The (10-14) surface of Sc7Ta8N16 in R-3m was studied in DFT (r2SCAN), where its surface energy equals 1.41 J/m2.
XA-type CoFe<sub>2</sub>Si was studied in DFT (r2SCAN), where its formation energy equals -0.32 eV/atom.
chalcopyrite InAgTe<sub>2</sub> was studied in r2SCAN+rVV10, where its density equals 5.92 g/cm³, its energy above competing phases equals -26 meV/atom and its cohesive energy equals 3.01 eV/atom. Experimentally, InAgTe2 (I-42d) has a density of 6.12 g/cm³ (chalcopyrite, X-ray) and a cohesive energy of 2.68 eV per atom (heat of atomization).
MgBe12C5N2 in R-3m was studied in r2SCAN+rVV10, where its volume equals 6.9 Å³/atom.
The (21-31) facet of rhombohedral Zn<sub>3</sub>Cd<sub>12</sub>LiHTe<sub>15</sub> in R3m, rhombohedral was studied in DFT (r2SCAN), where its surface energy equals 0.33 J/m2.
trigonal CsNO<sub>2</sub> in P3<sub>1</sub>21, trigonal was studied in derived from HSE06, and from the study of self-trapping (r2SCAN, with the carrier's self-interaction removed), with any spin-orbit correction, where its computed band gap, with any spin-orbit shift, less the depth of the self-trapped hole's level equals 1.38 eV.
Within r2SCANh, rhombohedral HfScLi<sub>2</sub>N<sub>3</sub> in R3m, rhombohedral is found to have a computed least direct gap of 3.23 eV, a computed band gap with spin-orbit coupling of 2.41 eV, a density of 6.42 g/cm³ and an energy above competing phases of 25 meV/atom.
The (100) facet of cubic SnNi<sub>6</sub>MgN<sub>2</sub> in Fm-3m, cubic (slab: large) was studied in DFT (r2SCAN), where its adsorption energy of H by r2SCAN equals -0.51 eV.
Within r2SCAN+rVV10, cubic Ga<sub>2</sub>Ru<sub>3</sub>Sb<sub>5</sub> in I-43m, cubic is found to have a formation energy of -0.26 eV/atom.
Within DFT (r2SCAN), monoclinic ZrPbCa<sub>2</sub>O<sub>6</sub> in P2<sub>1</sub>/c, monoclinic is found to have a density of 5.94 g/cm³, an energy above competing phases of 13 meV/atom and a cohesive energy of 5.74 eV/atom.
TaSbO5 in Cc was studied in r2SCAN+rVV10, where its density equals 7.82 g/cm³, its energy above competing phases equals -18 meV/atom and its cohesive energy equals 5.96 eV/atom.
ScNb3O6 in P6322 was studied in HSEsol, where its computed least direct gap equals 1.93 eV, its density equals 6.05 g/cm³ and its energy above competing phases equals -70 meV/atom.
hexagonal TaCaN<sub>2</sub> in P6<sub>3</sub>/mmc, hexagonal was studied in DFT (r2SCAN), where its volume equals 12.0 Å³/atom.
rhombohedral ZrHfMg<sub>2</sub>O<sub>6</sub> in R3, rhombohedral was studied in DFT (r2SCAN), where its bulk modulus equals 167 GPa.
The (10-10) facet of AlB2-type ThSi<sub>2</sub> was studied in r2SCAN+rVV10, where its surface energy equals 1.20 J/m2.
Within DFT (r2SCAN), Cu at infinite dilution in monoclinic Ti<sub>5</sub>ScN<sub>4</sub> in C2/m, monoclinic is found to have a heat of solution of Cu of 2.81 eV, a heat of solution of Cu at saturation of 2.88 eV, a change of volume by one atom of Cu of 0.0 Å³ and an excess of the heat at saturation over that from the element of 0.07 eV.